DFT results

[transition-state theory on rev-vdW-DF2//r2SCAN+rVV10] α-cristobalite SiO₂(101) with a single-silanol surface concentration of 4.9 × 10¹⁴ cm⁻², reaction O-H* + AlH3(NMe3) → O-AlH2(NMe3)* + H2 (first ligand exchange), in-plane supercell area of 1.63 nm² (remark: r2SCAN+rVV10 missed its lab check on barriers): log10 of the rate constant of crossing the barrier in s⁻¹ (from the adsorbed state, 300 °C) = 8.2, log10 of the rate constant of crossing the barrier in s⁻¹ (from the adsorbed state, 400 °C) = 8.7
[transition-state theory on rev-vdW-DF2//r2SCAN+rVV10] Cl-terminated Si₀.₅Ge₀.₅(100)-(2×1) with one Cl per dimer atom, etch step (*Si)GeCl3 + *Si-Cl → *Si-*Si + GeCl4(g), where the two that stay were already bonded before the step (GeCl4 leaving, with a neighbour's Cl; once the site has reacted with 2 HCl), Ge center with bond distances of 2.15, 2.15 and 2.15 Å to Cl and 2.43 Å to Si before reaction, 2.43 Å bond cleaved, 1.22 nm² simulation cell (remark: r2SCAN+rVV10 missed its lab check on barriers; includes the strain of a crowded layer; one random arrangement of the alloy): log10 of the rate constant of crossing the barrier in s⁻¹ (25 °C) = -12.5, log10 of the rate constant of crossing the barrier in s⁻¹ (250 °C) = -1.1, log10 of the rate constant of crossing the barrier in s⁻¹ (600 °C) = 5.0
[transition-state theory on ωB97M-V//r2SCAN+rVV10] Cl-treated α-Al₂O₃(0001) with 5.1 terminal Cl and 5.1 μ-OH per nm², reaction O-H* + ZrCp(NMe2)3 → O-Zr(C5H5)(NMe2)2* + HNMe2 (first ligand exchange), A = 1.37 nm² per surface cell (remark: r2SCAN+rVV10 missed its lab check on barriers; a higher saddle may lie on the way; a lower path may exist; the saddle covers only a later part of the step): log10 of the rate constant of crossing the barrier in s⁻¹ (from an intermediate, 100 °C) = -46.9, log10 of the rate constant of crossing the barrier in s⁻¹ (from an intermediate, 200 °C) = -34.3, log10 of the rate constant of crossing the barrier in s⁻¹ (from an intermediate, 300 °C) = -26.0, log10 of the rate constant of crossing the barrier in s⁻¹ (from an intermediate, 400 °C) = -20.2
[transition-state theory on HSE06-D3(BJ)//r2SCAN+rVV10] NH₂/H-terminated AlN(101̄0) (one NH₂ per surface Al, one H per surface N), reaction N-AlH2(NEtMe2)* + NH3 → N-AlH(NH2)(NEtMe2)* + H2 (co-reactant's ligand exchange; following N-H* + AlH3(NEtMe2) → N-AlH2(NEtMe2)* + H2; the grafted Al is bonded to one N and two NH2 of the surface), in-plane supercell area of 0.93 nm² (remark: r2SCAN+rVV10 missed its lab check on barriers; a ligand had already left the adsorbed group, unlike in the equation; the reference surface relaxed to a lower form; the starting fragment isn't quite the equation's): log10 of the rate constant of crossing the barrier in s⁻¹ (from the adsorbed state, 300 °C) = 6.7, log10 of the rate constant of crossing the barrier in s⁻¹ (from the adsorbed state, 400 °C) = 7.4
[transition-state theory on r2SCAN+rVV10] hydroxylated anatase TiO₂(001) with 4.7 terminal OH/nm², reaction O-H* + TiI4 → O-TiI3* + HI (first ligand exchange), A = 1.28 nm² per surface cell (remark: this method missed its lab check on barriers; a lower path may exist; the products lie above the transition state; the saddle may be that of another motion): log10 of the rate constant of crossing the barrier in s⁻¹ (from an intermediate, 400 °C) = 5.6
[transition-state theory on rev-vdW-DF2//r2SCAN+rVV10] hydroxylated m-ZrO₂(1̄11) slab carrying 4.5 bridging OH groups per square nanometre, reaction O-H* + AlEt3 → O-AlEt2* + C2H6 (first ligand exchange), in-plane supercell area of 1.33 nm² (remark: r2SCAN+rVV10 missed its lab check on barriers): log10 of the rate constant of crossing the barrier in s⁻¹ (from the adsorbed state, 100 °C) = 5.7, log10 of the rate constant of crossing the barrier in s⁻¹ (from the adsorbed state, 200 °C) = 7.1, log10 of the rate constant of crossing the barrier in s⁻¹ (from the adsorbed state, 300 °C) = 8.0, log10 of the rate constant of crossing the barrier in s⁻¹ (from the adsorbed state, 400 °C) = 8.6
[transition-state theory on HSE06-D3(BJ)//r2SCAN+rVV10] β-Si₃N₄(0001) bearing 6.0 NH₂ groups and 6.0 NH groups per nm², reaction Co(CO)3(NO) → Co(CO)2(NO)* + CO (neutral ligand's displacement), A = 1.50 nm² per surface cell (remark: not checked against measurements; a higher saddle may lie on the way; its electronic state is in doubt): log10 of the rate constant of crossing the barrier in s⁻¹ (from the adsorbed state, 300 °C) = 3.9, log10 of the rate constant of crossing the barrier in s⁻¹ (from the adsorbed state, 400 °C) = 5.2
[transition-state theory on HSE06-D3(BJ)//r2SCAN+rVV10] bare Si(100), with buckled dimers (p(2×2)), reaction AlCl3 → AlCl2* + Cl* (dissociative adsorption), 1.18 nm² cell (remark: r2SCAN+rVV10 missed its lab check on barriers; a lower path may exist; the saddle may be that of another motion): log10 of the rate constant of crossing the barrier in s⁻¹ (from the adsorbed state, 100 °C) = 5.8, log10 of the rate constant of crossing the barrier in s⁻¹ (from the adsorbed state, 200 °C) = 7.3, log10 of the rate constant of crossing the barrier in s⁻¹ (from the adsorbed state, 300 °C) = 8.2, log10 of the rate constant of crossing the barrier in s⁻¹ (from the adsorbed state, 400 °C) = 8.9
[transition-state theory on rev-vdW-DF2//r2SCAN+rVV10] clean (100) surface of TiN, reaction GaEt3 → GaEt2* + Et* (dissociative adsorption), A = 1.16 nm² per surface cell (remark: r2SCAN+rVV10 missed its lab check on barriers; a structure isn't fully relaxed): log10 of the rate constant of crossing the barrier in s⁻¹ (from the adsorbed state, 100 °C) = 2.8, log10 of the rate constant of crossing the barrier in s⁻¹ (from the adsorbed state, 200 °C) = 4.9, log10 of the rate constant of crossing the barrier in s⁻¹ (from the adsorbed state, 300 °C) = 6.3, log10 of the rate constant of crossing the barrier in s⁻¹ (from the adsorbed state, 400 °C) = 7.3
[transition-state theory on RPBE//r2SCAN+rVV10] otherwise H-covered InN(0001)-2×2 with N adatoms, reaction SiH3* + H* → SiH4(g) (recombinative desorption) at an adatom and the nearest rest atom (N-SiH3 and In-H), 1.30 nm² cell (remark: r2SCAN+rVV10 missed its lab check on barriers; the reference surface relaxed to a lower form): log10 of the rate constant of crossing the barrier in s⁻¹ (400 °C) = -5.5, log10 of the rate constant of crossing the barrier in s⁻¹ (550 °C) = -2.1, log10 of the rate constant of crossing the barrier in s⁻¹ (700 °C) = 0.2
[transition-state theory on r2SCAN+rVV10] bare monoclinic WO3(001), reaction AlMe3 → AlMe2* + Me* (dissociative adsorption), 1.08 nm² cell (remark: this method missed its lab check on barriers; charge probably enters the slab's conduction band, so it's sensitive to the k-mesh and method): log10 of the rate constant of crossing the barrier in s⁻¹ (from the adsorbed state, 100 °C) = 2.5, log10 of the rate constant of crossing the barrier in s⁻¹ (from the adsorbed state, 200 °C) = 4.3, log10 of the rate constant of crossing the barrier in s⁻¹ (from the adsorbed state, 300 °C) = 5.5, log10 of the rate constant of crossing the barrier in s⁻¹ (from the adsorbed state, 400 °C) = 6.3
[transition-state theory on rev-vdW-DF2//r2SCAN+rVV10] bare Pt(111) surface, reaction C5H5* + H* → CpH (ligand's removal by adsorbed hydrogen; following CpH → C5H5* + H*), A = 1.07 nm² per surface cell (remark: not checked against measurements; its electronic state is in doubt; the products lie above the transition state): log10 of the rate constant of crossing the barrier in s⁻¹ (100 °C) = 2.3, log10 of the rate constant of crossing the barrier in s⁻¹ (200 °C) = 4.6, log10 of the rate constant of crossing the barrier in s⁻¹ (300 °C) = 6.1, log10 of the rate constant of crossing the barrier in s⁻¹ (400 °C) = 7.1
[transition-state theory on r2SCAN+rVV10] clean Ge(111)-2×2 adatom surface, reaction Si3H8(g) → Si3H7* + H* (dissociative adsorption; Si3H7 goes to the Ge rest atom and H to the Ge adatom) at an adatom and the nearest rest atom (bare Ge and bare Ge), A = 1.66 nm² per surface cell (remark: this method missed its lab check on barriers): log10 of the rate constant of crossing the barrier in s⁻¹ (from the adsorbed state, 300 °C) = 6.1, log10 of the rate constant of crossing the barrier in s⁻¹ (from the adsorbed state, 400 °C) = 6.7, log10 of the rate constant of crossing the barrier in s⁻¹ (from the adsorbed state, 500 °C) = 7.2
[transition-state theory on rev-vdW-DF2//r2SCAN+rVV10] otherwise H-covered 3C-SiC(001)-2×1, reaction CH3* → CH2* + H* (decomposition of an adsorbed fragment; the group's H moves to a surface Si atom that is bonded to its site) at the two atoms of one dimer (Si-CH3 and bare Si), A = 1.52 nm² per surface cell (remark: r2SCAN+rVV10 missed its lab check on barriers): log10 of the rate constant of crossing the barrier in s⁻¹ (1100 °C) = 5.9, log10 of the rate constant of crossing the barrier in s⁻¹ (1350 °C) = 7.1, log10 of the rate constant of crossing the barrier in s⁻¹ (1600 °C) = 8.0
[transition-state theory on HSE06-D3(BJ)//r2SCAN+rVV10] otherwise clean GaAs(001) with the β2(2×4) reconstruction, reaction Al(CH3)2* → AlCH3* + CH3* (decomposition of an adsorbed fragment; the group's CH3 moves to a surface Ga atom that is two bonds from its site, and its Al atom bonds to a surface As atom that is bonded to its site) at a threefold atom at the trench's edge and the dimer atom that it bears (Ga-CH3 and As-Al(CH3)2), A = 2.55 nm² per surface cell (remark: r2SCAN+rVV10 missed its lab check on barriers; the surface rearranged as it relaxed): log10 of the rate constant of crossing the barrier in s⁻¹ (400 °C) = 3.8, log10 of the rate constant of crossing the barrier in s⁻¹ (550 °C) = 5.4, log10 of the rate constant of crossing the barrier in s⁻¹ (700 °C) = 6.4
[transition-state theory on r2SCAN+rVV10] Ti(0001) with 3.4 I per nm² on its terrace, etch step *TiI + *I → TiI2(g) (the Ti is an adatom, and takes I from the terrace), 1.19 nm² cell (remark: not checked against measurements; r2SCAN+rVV10's magnetism here may be an artefact; the products lie above the transition state; the saddle may be that of another motion): log10 of the rate constant of crossing the barrier in s⁻¹ (25 °C) = 10.9, log10 of the rate constant of crossing the barrier in s⁻¹ (250 °C) = 11.3, log10 of the rate constant of crossing the barrier in s⁻¹ (600 °C) = 11.5